DFT results

Q: What does hybrid DFT (HSE06) give for Ti on Zr's site next to a vacancy of O in monoclinic ZrO2 in P21/c (charge -1, spin 1/2, on the O site with 3 Zr at a mean 2.09 Å, about C1 symmetry, nucleus: Zr with 6 O at 2.04 to 2.29 Å, 3.36 Å from the atom with the most spin)?
A: The spin-up minus spin-down electron count in the atom's Voronoi cell is -0.058 electrons, the PAW-sphere s spin population of the atom is -0.007 electrons, the site-projected net spin of p character (PAW sphere) is -0.001 electrons and the d-projected spin magnetization within the atom's PAW sphere is -0.032 electrons.

Q: What does PBEsol on HSE06 geometries give for the O_i-Zr_Hf complex in monoclinic HfO2 in P21/c, monoclinic (charge +1, spin 1/2, about C1 symmetry, nucleus: Hf with 8 O at 2.04 to 2.78 Å, 2.78 Å from the atom with the most spin) (remark: this charge is never the stable one)?
A: The spin-up minus spin-down electron count in the atom's Voronoi cell is 0.001 electrons.

Q: What does hybrid DFT (HSE06) give for the Hf_Y-Ca_Y complex in cubic Y2O3 in Ia-3, cubic (charge -1, spin 1/2, on the Y site with 6 O at a mean 2.28 Å and the Y site with 6 O at a mean 2.28 Å, about C1 symmetry, nucleus: Y with 6 O at 2.24 to 2.38 Å, 3.8 Å from the atom with the most spin)?
A: The spin-up minus spin-down electron count in the atom's Voronoi cell is 0.147 electrons, the PAW-sphere s spin population of the atom is 0.007 electrons, the site-projected net spin of p character (PAW sphere) is 0.023 electrons, the d-projected spin magnetization within the atom's PAW sphere is 0.067 electrons and the f-projected spin magnetization within the atom's PAW sphere is 0.004 electrons.

Q: What does PBEsol on HSE06 geometries give for Cu on Sn's site in rutile SnO2 in P42/mnm (charge 0, spin 3/2, about C2v symmetry, nucleus: Sn with 6 O at 2.05 to 2.09 Å, 3.15 Å from the atom with the most spin, mean of 2 alike) (remark: the ground state is unsure)?
A: The spin-up minus spin-down electron count in the atom's Voronoi cell is 0.000 electrons.

Q: What does PBEsol on HSE06 geometries give for Al on Si's site next to Al on Si's site in 4H-SiC in P63mc (4H polytype, charge 0, spin 1, on the quasi-cubic site of Si and the quasi-cubic site of Si, about Cs symmetry, nucleus: Si with 4 C at 1.83 to 1.90 Å, 1.83 Å from the atom with the most spin) (remark: the ground state is unsure; probably depends on the cell's size)?
A: The spin-up minus spin-down electron count in the atom's Voronoi cell is 0.006 electrons.

Q: What does hybrid DFT (HSE06) give for the O_As-B_Ga complex in zinc blende GaAs (charge 0, spin 1/2, about C3v symmetry, nucleus: Ga with 4 As at 2.44 to 2.49 Å, 3.9 Å from the atom with the most spin, mean of 6 alike) (remark: this charge is never the stable one)?
A: The spin-up minus spin-down electron count in the atom's Voronoi cell is 0.007 electrons, the PAW-sphere s spin population of the atom is 0.003 electrons and the site-projected net spin of p character (PAW sphere) is 0.003 electrons.

Q: What does r2SCAN on HSE06 geometries give for Ru_C in diamond (C) (charge -1, spin 1/2, about C3v symmetry, nucleus: C with 4 C at 1.54 to 1.56 Å, 3.1 Å from the atom with the most spin, mean of 3 alike)?
A: The spin-up minus spin-down electron count in the atom's Voronoi cell is 0.004 electrons.

Task: estimate the PBEsol on HSE06 geometries result for Hf on Si's site next to Si on N's site in beta-Si3N4 in P63/m (charge 0, spin 1/2, on the N site with 3 Si at a mean 1.74 Å, about C1 symmetry, nucleus: Si with 1 N at 2.03 Å and 2 Si at 2.34 to 2.35 Å, part of the defect and with the most spin).
Answer: spin-up minus spin-down electron count in the atom's Voronoi cell 0.394 electrons

Q: What does PBEsol on HSE06 geometries give for Nb_Si in zinc blende Si0.5Ge0.5 (an ordered alloy, charge -1, spin 1, about Td symmetry, nucleus: Si with 4 Ge at 2.39 to 2.40 Å, 7.87 Å from the atom with the most spin, mean of 12 alike)?
A: The spin-up minus spin-down electron count in the atom's Voronoi cell is 0.002 electrons.

Task: estimate the hybrid DFT (HSE06) result for Fe on Ga's site next to Mg on Ga's site in beta-Ga2O3 in C2/m (charge +1, spin 3/2, on the Ga site with 6 O at a mean 2.00 Å and the Ga site with 6 O at a mean 2.00 Å, about C1 symmetry, nucleus: Mg with 6 O at 1.97 to 2.20 Å, part of the defect, 3.08 Å from the atom with the most spin) (remark: the ground state is unsure).
Answer: spin-up minus spin-down electron count in the atom's Voronoi cell 0.004 electrons, PAW-sphere s spin population of the atom 0.001 electrons and site-projected net spin of p character (PAW sphere) 0.001 electrons

Q: What does hybrid DFT (HSE06) give for In on Ge's site next to N on Ge's site in diamond-cubic Ge in Fd-3m (at the measured lattice, charge -1, spin 1/2, about C3v symmetry, nucleus: Ge with 1 N at 2.06 Å and 3 Ge at 2.49 to 2.51 Å, with the most spin, mean of 3 alike) (remark: the cell is far too small for this state; sensitive to the k-mesh)?
A: The spin-up minus spin-down electron count in the atom's Voronoi cell is 0.078 electrons, the PAW-sphere s spin population of the atom is 0.018 electrons, the site-projected net spin of p character (PAW sphere) is 0.023 electrons and the d-projected spin magnetization within the atom's PAW sphere is 0.002 electrons.

Task: estimate the hybrid DFT (HSE06) result for the Ti_Hf-Si_Hf complex in tetragonal HfSiO4 in I41/amd, tetragonal (charge -1, spin 1/2, about Cs symmetry, nucleus: Si with 5 O at 1.69 to 1.94 Å and 1 Si at 2.55 Å, part of the defect, 3.31 Å from the atom with the most spin).
Answer: spin-up minus spin-down electron count in the atom's Voronoi cell 0.002 electrons and site-projected net spin of p character (PAW sphere) 0.001 electrons

Q: What does DD-PBE0 on HSE06 geometries give for the N_O-N_O complex in hexagonal La2O3 (charge +1, spin 1/2, on the O site with 6 La at a mean 2.73 Å and the O site with 4 La at a mean 2.39 Å, about Cs symmetry, nucleus: La with 6 O at 2.35 to 2.78 Å and 1 N at 2.65 Å, 2.65 Å from the atom with the most spin) (remark: this charge is never the stable one)?
A: The spin-up minus spin-down electron count in the atom's Voronoi cell is 0.020 electrons.

Task: estimate the hybrid DFT (HSE06) result for the Y_Zr-Ta_Hf complex in ordered Hf0.5Zr0.5O2 in Pc, monoclinic (polar orthorhombic phase, Hf and Zr in alternate (001) planes, charge -1, spin 1/2, about C1 symmetry, nucleus: Y with 7 O at 2.19 to 2.37 Å, part of the defect, 3.71 Å from the atom with the most spin).
Answer: spin-up minus spin-down electron count in the atom's Voronoi cell 0.000 electrons and d-projected spin magnetization within the atom's PAW sphere 0.001 electrons

Q: What does r2SCAN on HSE06 geometries give for the F_i-Se_Si complex in diamond cubic Si in Fd-3m, cubic (charge 0, spin 1/2, about Cs symmetry, nucleus: Si with 3 Si at 2.34 Å and 1 Se at 2.41 Å, 4.15 Å from the atom with the most spin) (remark: probably depends on the cell's size; sensitive to the k-mesh)?
A: The spin-up minus spin-down electron count in the atom's Voronoi cell is 0.065 electrons.

Q: What does PBEsol on HSE06 geometries give for the C_N-C_N complex in sinoite (Si2N2O) (charge 0, spin 1, about C1 symmetry, nucleus: Si with 1 O at 1.62 Å, 2 N at 1.72 to 1.73 Å and 1 C at 1.80 Å, 4.15 Å from the atom with the most spin)?
A: The spin-up minus spin-down electron count in the atom's Voronoi cell is 0.016 electrons.

Q: What does hybrid DFT (HSE06) give for Hf_Ga in zinc blende GaP (charge 0, spin 1/2, about D2 symmetry, nucleus: Ga with 4 P at 2.35 to 2.37 Å, 3.92 Å from the atom with the most spin, mean of 4 alike)?
A: The spin-up minus spin-down electron count in the atom's Voronoi cell is 0.022 electrons, the PAW-sphere s spin population of the atom is 0.014 electrons and the site-projected net spin of p character (PAW sphere) is 0.011 electrons.

Task: estimate the PBEsol on HSE06 geometries result for the Ga_Al-Ca_Al complex in w-AlN (charge +1, spin 1, about C1 symmetry, nucleus: Ca with 5 N at 2.16 to 2.86 Å, part of the defect, 2.22 Å from the atom with the most spin).
Answer: spin-up minus spin-down electron count in the atom's Voronoi cell 0.091 electrons

Q: What does r2SCAN on HSE06 geometries give for Ru_Al in α-Al2O3 (charge -2, spin 1/2, about C1 symmetry, nucleus: Ru with 6 O at 2.10 to 2.30 Å, part of the defect and with the most spin) (remark: this charge is never the stable one)?
A: The spin-up minus spin-down electron count in the atom's Voronoi cell is 0.800 electrons.

Task: estimate the PBEsol on HSE06 geometries result for the V_O-P_Si complex in tetragonal ZrSiO4 in I41/amd, tetragonal (charge 0, spin 1/2, about Cs symmetry, nucleus: Si with 4 O at 1.63 Å, 3.62 Å from the atom with the most spin).
Answer: spin-up minus spin-down electron count in the atom's Voronoi cell 0.006 electrons

Task: estimate the r2SCAN on HSE06 geometries result for the O_i-Hf_In complex in bixbyite In2O3 in Ia-3, cubic (charge 0, spin 1/2, on the In site with 6 O at a mean 2.19 Å, about C1 symmetry, nucleus: In with 6 O at 2.12 to 2.27 Å, 2.58 Å from the atom with the most spin) (remark: this charge is never the stable one).
Answer: spin-up minus spin-down electron count in the atom's Voronoi cell 0.002 electrons

Q: What does r2SCAN on HSE06 geometries give for the H_i-C_N complex in zinc blende BN (charge -1, spin 1/2, about Cs symmetry, nucleus: N with 1 H at 1.04 Å and 3 B at 1.53 Å, 2.38 Å from the atom with the most spin) (remark: this charge is never the stable one)?
A: The spin-up minus spin-down electron count in the atom's Voronoi cell is 0.060 electrons.